Computed values

Fe2AlO4 spinel, Pb_Al center, on 1 of 4 sublattice sites; DFT (PBEsol); lattice parameter a 8.406 angstrom; average distance from the impurity site to the 4 nearest atoms 2.140 angstrom; relative variation of the volume per atom 5.433 %
ZrNi5 (space group F-43m), Co_Ni center (16-fold site), on 1 of 20 sublattice sites; DFT-LDA; lattice parameter a 6.542 angstrom; average distance from the impurity site to the 16 nearest atoms 2.740 angstrom; relative variation of the volume per atom 0.106 %